Computed values

- amorphous InGaZnO4 (cooled at 270 K/ps), H atom (neighbours Zn at 1.74 Å (which has 4 O), In at 2.06 Å (5 O); nearest O at 2.33 and 2.42 Å) with the most spin in its sphere at interstitial H (charge 0; as H on metal; nearest metals Zn at 1.7 Å, In at 2.1 Å, Ga at 2.7 Å, Zn at 2.8 Å and Ga at 3.0 Å): HSE06 on r2SCAN geometries (remark: a learned potential made the glass; the structure isn't a minimum in HSE06; this form is never the stable one in HSE06) isotropic ¹H hyperfine coupling 842 MHz, principal ¹H hyperfine value (smallest in size) 839 MHz, principal ¹H hyperfine value (middle in size) 841 MHz, principal ¹H hyperfine value (largest in size) 846 MHz